Simulation summary

* Ti₃CN₂(001) slab (I4/mmm, No. 139), 12.7 Å thin film: PET-MAD-S 1.6 (machine-learned potential) surface energy σ 1.33 J/m2
* Sr2ZrTiO6 (I4/m), (100) surface, 5.6 Å film: rigid-ion Morse (force field) surface energy σ 1.52 J/m2
* magnesium mercury zinc sulfide MgHgZn₂S₄ (P3m1, No. 156), (112̄0)-oriented surface, 3.9 Å thin film: PET-OMat-S (machine-learned potential) surface energy σ 0.26 J/m2
* TiVO4 (Cmmm), (010) surface, 6.5 Å film: GGA-PBEsol surface energy σ 0.34 J/m2
* Y-Sn compound YSn₃ (Pm3̄m, No. 221), (111)-oriented surface, 8.0 Å thin film: r2SCAN+rVV10 (remark: doubtful: it includes the strain energy of another functional's geometry) surface energy σ 0.53 J/m2
* tetragonal HfO₂(100) slab, 5.3 Å thin film: MACE-MPA-0+D3(BJ) (machine-learned potential) surface energy σ 1.97 J/m2
* Pt-Ag-Cu compound PtAgCu₃ (R3m, No. 160), (112̄0)-oriented surface, 4.1 Å thin film: AM05 (remark: doubtful: it includes the strain energy of another functional's geometry) surface energy σ 2.03 J/m2
* B1 SrTe(110) slab, 9.4 Å thin film: PET-OMat-S (machine-learned potential) surface energy σ 0.54 J/m2
* Pt-Hg compound Pt₃Hg (Pm3̄m, No. 221), (111)-oriented surface, 11.5 Å thin film: PET-OMAD-S (machine-learned potential) surface energy σ 1.17 J/m2
* Lu2AlGaB8 (Amm2), (010) surface, 13.8 Å film: optB86b-vdW (remark: doubtful: it includes the strain energy of another functional's geometry) surface energy σ 3.00 J/m2
* copper arsenide Cu₂As (P4/nmm, No. 129), (001)-oriented surface, 5.9 Å thin film: LDA (remark: doubtful: it includes the strain energy of another functional's geometry) surface energy σ 0.94 J/m2
* Al₄AsSb₃(112̄0) slab (R3m, No. 160), 8.5 Å thin film: GGA-PBEsol surface energy σ 0.61 J/m2
* BiSbSe₃(100) slab (Pnma, No. 62), 5.8 Å thin film: PBE+D3(BJ) (remark: doubtful: it includes the strain energy of another functional's geometry) surface energy σ 0.31 J/m2
* strontium lead hafnium oxide SrPbHf₂O₆ (I4̄2m, No. 121), (100)-oriented surface, 8.6 Å thin film: WC (remark: doubtful: it includes the strain energy of another functional's geometry) surface energy σ 1.38 J/m2
* InGa₃As₂Sb₂(112̄0) slab (P3m1, No. 156), 6.4 Å thin film: GGA-PBEsol (remark: doubtful: it includes the strain energy of another functional's geometry) surface energy σ 0.47 J/m2
* cobalt boride Co₃B (Pnma, No. 62), (100)-oriented surface, 7.6 Å thin film: LDA (remark: doubtful: it includes the strain energy of another functional's geometry) surface energy σ 3.63 J/m2
* PdSeS(010) slab (Pca2₁, No. 29), 5.7 Å thin film: GGA-PBEsol surface energy σ 0.88 J/m2
* GeSnO₄(001) slab (P2₁/c, No. 14), 5.1 Å thin film: SevenNet-0+D3(BJ) (machine-learned potential) surface energy σ 1.44 J/m2
* Li2TaSbN4 (C2/m), (010) surface, 4.6 Å film: GGA-PBE surface energy σ 1.83 J/m2
* cesium scandium fluoride CsScF₄ (I4̄m2, No. 119), (100)-oriented surface, 12.2 Å thin film: PET-OMAD-S (machine-learned potential) surface energy σ -0.11 J/m2
* hcp Pb(0001) slab, 17.9 Å thin film: GGA-PBE surface energy σ 0.25 J/m2 [experiment: Pb (fcc, Fm-3m): mean surface energy 0.56 J/m²]
* α-PbO2-type GeO₂(100) slab, 8.7 Å thin film: GGA-PBE (remark: doubtful: it includes the strain energy of another functional's geometry) surface energy σ 1.46 J/m2
* CuO (P42/mmc), (101) surface, 10.2 Å film: PET-OMat-S (machine-learned potential) surface energy σ 0.67 J/m2
* ZrPtSi (F-43m), (110) surface, 8.6 Å film: LDA (remark: doubtful: it includes the strain energy of another functional's geometry) surface energy σ 2.27 J/m2
* PtPdCu2 (C2/m), (010) surface, 4.1 Å film: EAM (force field) surface energy σ 2.25 J/m2
* titanium silicide TiSi (Cmmm, No. 65), (010)-oriented surface, 8.2 Å thin film: GGA-PBEsol surface energy σ 1.41 J/m2
* Zn₂AsI(112̄0) slab (P3m1, No. 156), 4.2 Å thin film: PET-MAD-S 1.6 (machine-learned potential) surface energy σ 0.24 J/m2
* GaAl₂As₂Sb(112̄0) slab (P3m1, No. 156), 4.1 Å thin film: PET-OMat-S+D3(BJ) (machine-learned potential) surface energy σ 0.67 J/m2
* Ga₃P₂As(112̄0) slab (P3m1, No. 156), 7.8 Å thin film: PET-OMat-S (machine-learned potential) surface energy σ 0.65 J/m2
* K2TiF6 (P-3m1), (10-10) surface, 5.0 Å film: PET-MAD-S 1.6 (machine-learned potential) surface energy σ 0.31 J/m2
* sodium gallium telluride NaGaTe₂ (I4/mcm, No. 140), (101)-oriented surface, 10.4 Å thin film: GGA-PBEsol surface energy σ 0.40 J/m2
* HfNF (Pmn21), (100) surface, 5.0 Å film: optB88-vdW surface energy σ 2.22 J/m2